Calculated properties

Task: estimate the r2SCAN+rVV10 result for (NO2)(PO3) (space group P63/m).
Answer: mass density 2.22 g/cm3, ΔE vs. competing phases 265 meV per atom and atomization energy per atom 4.15 eV atom⁻¹

Task: estimate the r2SCAN+U+rVV10 result for the bismuth iron oxide BiFe₃O₆ (space group Pc).
Answer: mass density 7.02 g/cm3 and ΔE vs. competing phases 32 meV per atom

Q: What does r2SCAN+U+rVV10 give for the bismuth manganese fluoride BiMnF₆ (space group C2/m)?
A: The mass density is 6.27 g/cm3 and the ΔE vs. competing phases is 87 meV per atom.

As measured, ZrO2 (baddeleyite, P21/c) has a density of 5.85 g/cm³. As measured, ZrO2 (monoclinic, P21/c) has a cohesive energy of 7.562 eV per atom (0 K).
Task: estimate the r2SCAN+rVV10 result for rutile-type ZrO2 (space group P42/mnm).
Answer: mass density 5.33 g/cm3 and atomization energy per atom 7.62 eV atom⁻¹

Task: estimate the r2SCAN result for intermetallic Ca₃Ru (space group R-3m).
Answer: mass density 2.56 g/cm3, ΔE vs. competing phases 126 meV per atom, atomization energy per atom 3.01 eV atom⁻¹ and total density of states (TDOS) at EF 0.69 per eV per atom

Task: estimate the r2SCAN+rVV10 result for the palladium tantalum oxide PdTa₂O₇ (space group Pnma).
Answer: mass density 8.41 g/cm3, ΔE vs. competing phases 38 meV per atom and atomization energy per atom 6.41 eV atom⁻¹

When Ru2Be17 (phase not stated) is measured, the density is 3.54 g/cm³ (X-ray density).
Task: estimate the r2SCAN result for intermetallic Ru₂Be₁₇ (space group P-6m2).
Answer: mass density 3.62 g/cm3, ΔE vs. competing phases -3 meV per atom, atomization energy per atom 4.27 eV atom⁻¹ and total density of states (TDOS) at EF 0.20 per eV per atom

Task: estimate the r2SCAN+rVV10 result for the barium magnesium telluride Ba₃MgTe₄ (space group P2₁/m).
Answer: mass density 5.09 g/cm3, ΔE vs. competing phases 20 meV per atom and atomization energy per atom 4.14 eV atom⁻¹

Task: estimate the r2SCAN result for intermetallic V₂NiCu (space group Ama2).
Answer: mass density 7.61 g/cm3, atomization energy per atom 4.45 eV atom⁻¹ and total density of states (TDOS) at EF 0.869 per eV per atom

Q: What does r2SCAN give for luzonite Ga₀.₇₅Al₀.₂₅As?
A: The mass density is 4.88 g/cm3, the ΔE vs. competing phases is 3 meV per atom and the atomization energy per atom is 3.44 eV atom⁻¹.

Q: What does r2SCAN give for intermetallic Mg₃VNiCu (space group F-43m)?
A: The mass density is 4.20 g/cm3, the ΔE vs. competing phases is 73 meV per atom, the atomization energy per atom is 3.11 eV atom⁻¹ and the total density of states (TDOS) at EF is 0.34 per eV per atom.

Task: estimate the r2SCAN result for MgInO2 (space group I4/mmm).
Answer: mass density 5.06 g/cm3, ΔE vs. competing phases 42 meV per atom and atomization energy per atom 4.67 eV atom⁻¹